Compound  Case  Method  Remark  Result
amorphous phase of SiO$_2$  one NH3 molecule, at one cell's bottleneck, in a ring of 9 Si and 9 O atoms, centred 2.17 Å from the nearest atom of the undisturbed glass, closest contact H to O 2.05 Å  PBE0-D3(BJ) on r2SCAN+rVV10 geometries  not checked against measurements; a learned potential made the glass  barrier to permeation (highest point of the easiest path through the glass, relative to the free gas) 0.28 eV; barrier to diffusion (highest point of the easiest path through the glass, relative to the lowest site) 0.78 eV
organosilica glass (SiCOH) with Si:CH3 = 3:2 (model composition Si$_{27}$C$_{18}$O$_{45}$H$_{54}$)  one triplet O2 molecule  r2SCAN on r2SCAN+rVV10 geometries  not checked against measurements; the glass is a bond-switching model; the search can miss sites where the gas takes an electron or reacts; in some cells what the saddle joins is unconfirmed, or the top is approximate, as no saddle converged, or the gas only turns or shifts at the saddle  barrier to permeation (highest point of the easiest path through the glass, relative to the free gas, median over 5 cells) 0.26 eV; barrier to diffusion (highest point of the easiest path through the glass, relative to the lowest site, median over 5 cells) 0.33 eV